Simulation summary

RPBE on rescaled rev-vdW-DF2 geometries predicts that substitutional Ga at a top-layer Al site of the Al-terminated NiAl(100) surface (remark: the same calculation in rev-vdW-DF2 missed its lab check on pure metals) has an E_seg (vs. equivalent site 5.7 Å deep, negative when this site is preferred) of -0.51 eV. RPBE on r2SCAN geometries predicts that germanium on the titanium sublattice at the γus configuration for (10-10) slip by 1/3[-12-10] in hexagonal titanium (P63/mmc) (remark: not checked against measurements) has a segregation energy at the site closest to the fault plane (negative = bound) of 0.377 eV and a segregation energy at the lowest-energy site near the fault (negative = bound) of -0.224 eV.